Calculated properties

Within LAK on r2SCAN geometries, an O atom (bonded to 2 In, 1 Ga and 1 Zn; 3.01 Å from the defect) at an O vacancy (charge 0; the missing O was bonded to 1 In, 1 Ga and 2 Zn; nearest metals In at 1.6 Å, Zn at 1.8 Å, Ga at 2.3 Å, Zn at 2.8 Å and Ga at 3.4 Å) in a-InGaZnO4 obtained at a quenching rate of 270 K ps⁻¹ (remark: such values missed their lab check; a learned potential made the glass) is found to have a quadrupole coupling C_Q of ¹⁷O of 2.62 MHz.
Within rev-vdW-DF2, an ordered monolayer of the sulfonic acid C10H5F17O3S (R-SO3H → RSO3* + ½ H2, R = 1H,1H,2H,2H-perfluorodecyl) on bare W(110) (2.36 molecules per nm², 1 per cell) (remark: this kind of calculation missed its lab check; such tilts were far too large) is found to have a tilt of the tails from the surface normal of 57 degrees.
A Ta atom (bonded to 1 O at 1.97 Å and 5 N at 2.17 to 2.25 Å; in the electrode's outer plane) in a stack of TaN(001)/amorphous HfO2/TaN(001) with an excess of 4.8 O atoms nm⁻² was studied in r2SCAN ΔSCF (remark: atoms' shifts narrowly missed their lab check; one small model of the interface; the stack has a lower, rebuilt form), where its difference of the Ta 4f binding energy from that of gaseous TaF5 (the solid's counted from the Fermi level, and the gas's from the vacuum level) equals -11.43 eV and its core-level Ta 4f binding-energy shift (relative to the mean line inside the electrode) equals 0.43 eV.
Within transition-state theory on r2SCAN+rVV10, the etch step *AuBr + *Br → AuBr2(g) (the Au is an adatom, and takes Br from the terrace) on Au(111) with 0.9 Br per nm² on its terrace (1.16 nm² cell) (remark: not checked against measurements; a higher saddle may lie on the way; the products lie above the transition state) is found to have a log10 of the rate constant of crossing the barrier in s⁻¹ (25 °C) of 11.3, a log10 of the rate constant of crossing the barrier in s⁻¹ (250 °C) of 11.7 and a log10 of the rate constant of crossing the barrier in s⁻¹ (600 °C) of 11.9.